First-principles data

| formula | symmetry | observed | functional | result |
|---|---|---|---|---|
| ordered Sc0.625In0.375N | Pmmm | - | PBEsol | volume 12 Å^3/atom |
| YAlO3 | Pmc21 | YAlO3 (Pnma): refractive index = 1.95 (298 K, Ce-activated) | G0W0+BSE | binding energy of the first direct exciton 0.646 eV; refractive index at λ = 589 nm from the Bethe–Salpeter equation 1.968 |